DFT (LDA) gives Cs2K2Na4Te3Se [Pm, #6] (remark: doubtful: it includes the strain energy of another functional's geometry) a ΔE_mix vs. P21/m CsKNa2Te2 and P21/m CsKNa2Se2 of 10.71 meV per atom.